IrO2 (iridium oxide) in P4_2/mnm, solute Zr atoms, chemical potentials bounded by the elemental phases or spontaneous vacancy formation, competing compounds not considered; PBEsol on r²SCAN geometries (remark: the same calculation in r2SCAN missed its lab check; this route is in doubt); equilibrium Ea for Ir-vacancy-assisted diffusion from the ground-state site, Ir-rich: 7.62 eV; equilibrium Ea for Ir-vacancy-assisted diffusion from the ground-state site, O-rich: 4.97 eV